bare Ru(0001) vs. methylated amorphous SiO₂ standing in for SiOCH, σ(Si-CH₃) = 2.8 nm⁻², σ(OH) = 1.4 nm⁻², initial uptake of tricarbonyl(trimethylenemethane)ruthenium after the inhibitor 1,2,4-triazole (100 Pa; a layer with a one-molecule gap in each cell wherever it stays), precursor partial pressure 10 Pa by transition-state theory on rev-vdW-DF2//r2SCAN+rVV10 (no better than guessing on published processes) (remark: this method missed its lab check on sticking probabilities; first steps on ideal surfaces, not a film's selectivity; one patch of a glass that a learned potential made; the slab may have a lower form; this approach missed its lab check on selectivity; uptake on Ru(0001) is rough; uptake on SiOCH may be too low) → base-10 logarithm of the uptake rate on Ru(0001) relative to SiOCH at 150 °C 11.3